thortveitite-type Y2Si2O7 / M05-2X / calculated minimum direct energy gap: 9.554 eV
CaS2 [I4/mcm] / PBEsol / elastic-constant Debye temperature TD: 444.9 K